First-principles data

r2SCAN+rVV10 predicts that ZrTe5 in Cmcm, #63 has a ΔEf of -0.57 eV atom⁻¹.
r2SCAN, quasi-harmonic to first order predicts that Sc5Si2Te2 in Cmcm, #63 has a mean linear thermal expansion coefficient at room temperature from r2SCAN of 13.2 10⁻⁶/K, a linear thermal expansivity α averaged from 300 K to 1000 K using the r2SCAN meta-GGA of 14.1 10⁻⁶/K, a mode-averaged Grüneisen parameter at room temperature calculated with the r²SCAN functional of 1.41 and a r2SCAN thermal pressure coefficient at room temperature of 2.44 MPa/K.
r²SCAN gives MgCdSi2As4 in I-4, #82 a shear elastic modulus of 34 GPa and a modulus of elasticity of 86 GPa.
HSE06 gives ZrNbO4F in Pmma, #51 a total magnetic moment per atom of 0.00 μ_B/atom.
r²SCAN predicts that ZnInAlS4 in I-4 (remark: without LO-TO splitting) has a highest phonon wavenumber at q = 0 (without LO–TO splitting) of 446 cm^-1.
HSE06 gives β-ZrMo2O8 a calculated Eg^dir of 4.45 eV.
HSE06 gives SrBPO5 in P3121 a calculated Eg^dir of 7.43 eV.
r²SCAN predicts that the Fe5Si2B(100) surface in I4/mcm, #140 has a surface energy per unit area of 2.37 J m-2.